{"compound": "amorphous indium gallium zinc oxide with an atomic ratio of In:Ga:Zn = 2:1:3", "system": "90 O atoms, sample 5, generated by quenching, no defect introduced", "method": "r2SCAN", "remark": "not checked against measurements; a learned potential made the glass", "mean initial-state O 1s binding-energy shift (of the 3 bonded to 3 In, relative to the mean of all) [eV]": -0.42, "mean initial-state O 1s binding-energy shift (of the 8 bonded to 3 In and 1 Zn, relative to the mean of all) [eV]": 0.02, "mean initial-state O 1s binding-energy shift (of the 11 bonded to 1 In, 1 Ga and 1 Zn, relative to the mean of all) [eV]": -0.03, "mean initial-state O 1s binding-energy shift (of the 5 bonded to 1 In, 1 Ga and 2 Zn, relative to the mean of all) [eV]": 0.05, "mean initial-state O 1s binding-energy shift (of the 3 bonded to 1 In and 2 Zn, relative to the mean of all) [eV]": -0.42, "mean initial-state O 1s binding-energy shift (of the 10 bonded to 1 In and 3 Zn, relative to the mean of all) [eV]": 0.12}